DFT results

With GGA-PBE, we obtain for Li2IrO3 [C2/m] an atomic volume of 13 A^3/atom.
Calculations on Mg2SnSe3 [Immm] with r²SCAN yield a directional harmonic mean hole mass ⟨1/m_h*⟩⁻¹ of 0.219 mₑ, a Hill-averaged shear modulus G_H of 34.17 GPa, an aggregate Young's modulus Y (VRH) of 86.15 GPa, a ν_H of 0.260 and a v_L (polycrystal) of 4.667 km/s.
Calculations on ordered ZnS0.5Se0.5 [No. 166] with DFT-LDA (remark: doubtful: it includes the strain energy of another functional's geometry) yield an E_f of -0.5 eV/atom.
Calculations on vacancy-ordered double perovskite Cs2SnCl6 [Fm-3m] (+2.4% biaxial strain in the (001) plane, other dimensions held) with GLLB-SC yield an electron effective mass of 0.81 mₑ.
Experimentally, unstrained Al1 P1 (F-43m) has a bulk modulus of 95 GPa. With GFN1-xTB (tight binding), we obtain for Al1 P1 [No. 166] (on the lattice of GaP) a bulk modulus K of 46 GPa.
With GGA-PBEsol, we obtain for Al1 In1 N3 Sc1 [No. 44] (+1.6% uniaxial strain along [001]) a directional harmonic mean hole mass ⟨1/m_h*⟩⁻¹ of 0.516 mₑ, a strain-induced change in total energy of 2.733 meV/atom and a σ (uniaxial, tension positive) of 5.348 GPa.
With GGA-PBE, we obtain for a two-dimensional (2D) nanosheet of Se2 V1 (+3% uniaxial strain along a shortest lattice vector, other dimensions held) (remark: doubtful) a magnetic moment of 0.3 μB per atom.
With GGA-PBE, we obtain for Al1 N7 Sc4 Y2 [No. 44] (remark: doubtful: the gap is so narrow that the bands may be inverted) an electron effective mass of 0.25 mₑ.
Calculations on a sheet of NbTeSe with DFT-LDA yield a minimum optical phonon frequency ω_min at the Γ point (imaginary modes negative) of 107.0 cm⁻¹.
Calculations on ordered CdS0.5Te0.5 [No. 115] with PET-OMat-S (machine-learned potential) yield a minimum optical phonon frequency ω_min at the Γ point (imaginary modes negative) of 42.48 cm⁻¹.
With r²SCAN, we obtain for ordered Ga0.5Al0.5As0.5Sb0.5 [No. 160] (remark: doubtful: it includes the strain energy of another functional's geometry) an E_f of -0.4 eV/atom.
Calculations on Hg3 Sb1 [No. 47] (at 8 GPa) with GGA-PBEsol yield an atomic volume of 22 A^3/atom.
Calculations on Mn1 Rb2 Se2 [No. 72] (on the lattice of Rb2MnS2) with GGA-PBE yield a calculated E_gap of 0.9 eV.
In the lab, unstrained Si3N4 (c (cubic), Fd-3m) shows a band gap of 4.8 eV. With GGA-PBEsol, we obtain for beta-Si3N4 (+1% biaxial strain in the (10-10) plane) a calculated lowest direct band-gap energy E_dir of 4.244 eV.
Calculations on ζ-Nb4C3 with GGA-PBE yield a calculated E_gap of 0.0 eV.
With GGA-PBE, we obtain for Ge7 Hf4 Ni4 [No. 139] a unit-cell edge length a of 13.23 angstrom and a length of lattice vector c of 5.267 angstrom.